Task: estimate the HSE06 hybrid DFT result for Ag<sub>5</sub>Al<sub>3</sub> (P3m1).
Answer: calculated E<sub>gap</sub> 0.00 eV

Task: estimate the PBEsol+D3(BJ) result for Bi2SbGaS6 (R3m) (remark: doubtful).
Answer: conduction-band effective mass 0.31 mₑ

Q: What does DFT (PBEsol) give for L10 CoPd (remark: without LO-TO splitting)?
A: The top zone-centre optical mode is 235 cm-1.

Q: What does HSE06 hybrid DFT give for CsCaBiBr<sub>6</sub> (P-31c)?
A: The volume per atom is 44.0 A^3/atom.

Q: What does HSE06 hybrid DFT give for ordered AgAlS<sub>1.5</sub>Te<sub>0.5</sub> (C2)?
A: The calculated E<sub>gap</sub> is 2.63 eV.

Task: estimate the r2SCAN meta-GGA result for Nb<sub>3</sub>Sb<sub>2</sub> (R-3m).
Answer: mass per unit volume 8.103 g cm⁻³, avg. NN distance r<sub>NN</sub> 2.874 Å, cell parameter a 5.850 Å, lattice parameter c 21.67 Å and average nearest-neighbor distance at the 11-coordinate Nb site 2.943 Å

Task: estimate the r2SCAN meta-GGA result for Rb<sub>2</sub>WClI<sub>2</sub>Br<sub>3</sub> (Fmm2) (+1% [100] uniaxial strain).
Answer: longest Rb bond length in the first coordination shell 3.907 Å

Task: estimate the G0W0+BSE result for NaLiGeTeO<sub>6</sub> (R3) ((0001) biaxial strain, ε<sub>∥</sub> = +2%, ε<sub>⊥</sub> = 0).
Answer: E<sub>b</sub> (lowest direct exciton) 1.185 eV, E<sub>opt</sub> (first bright exciton) 5.242 eV and refractive index n at 589 nm with electron-hole interaction 1.817